1. NbTm₂TbO₇ (space group Cm): DFT (PBE) (remark: 4f moments left out) net magnetic moment 0.00 μB/atom
2. IrBeCsF₆ (space group P2₁/m): DFT (r2SCAN) net magnetic moment 0.00 μB/atom
3. ZrReP (space group Pnma): DFT (PBE) net magnetic moment 0.00 μB/atom
4. Mn₃K₄F₁₂ (space group Cmmm): DFT (PBE) net magnetic moment 0.00 μB/atom
5. AgF₂ (space group Cmce): r2SCANh net magnetic moment 0.00 μB/atom
6. SnAu₂Na (space group P6₃/mmc): DFT (r2SCAN) net magnetic moment 0.00 μB/atom
7. CaCdO₄H₄ (space group Pm): r2SCAN+rVV10 net magnetic moment 0.00 μB/atom
8. Ba3PdPt5 (space group P-3m1): DFT (r2SCAN) net magnetic moment 0.00 μB/atom
9. ZrNCl (space group P3m1): r2SCAN+D4 net magnetic moment 0.00 μB/atom
10. SnCs₂I₂Br₄ (space group I4/mmm): r2SCAN+rVV10 net magnetic moment 0.00 μB/atom
11. Rb₂Si₃Cl₁₄ (space group P-42m): r2SCAN+rVV10 net magnetic moment 0.00 μB/atom
12. Ni₃SiO₅ (space group P-31m): r2SCAN+U net magnetic moment 0.00 μB/atom
13. TlMgLu (space group P-62m): DFT (r2SCAN) net magnetic moment 0.00 μB/atom
14. Au₂Cs₃N₃ (space group P-3m1): r2SCAN+rVV10 net magnetic moment 0.00 μB/atom
15. KNiMoF6 (space group F-43m): r2SCAN+U net magnetic moment 0.56 μB/atom
16. Al₂K₂As₂O₇ (space group P-3m1): DFT (r2SCAN) net magnetic moment 0.00 μB/atom
17. SnNiTh (space group Pnma): DFT (r2SCAN) net magnetic moment 0.00 μB/atom
18. NaAlSiO4 (space group Pca21): DFT (r2SCAN) net magnetic moment 0.00 μB/atom
19. PrB₁₂ (space group Fm-3m): DFT (PBE) (remark: 4f moments left out) net magnetic moment 0.00 μB/atom
20. TaNdO₄ (space group Pnma): r2SCAN+rVV10 (remark: 4f moments left out) net magnetic moment 0.00 μB/atom
21. CsBaBiSnTe5 (space group Cmc21): r2SCAN+rVV10 net magnetic moment 0.00 μB/atom
22. Ni₁₂Co₈Mg₃B₆ (space group Fm-3m): DFT (PBEsol) (remark: the magnetic order is undecided) net magnetic moment 0.27 μB/atom
23. LaBN₂ (space group Cmce): DFT (PBE) net magnetic moment 0.00 μB/atom
24. LuGeSi (space group I4₁/amd): DFT (PBE) net magnetic moment 0.00 μB/atom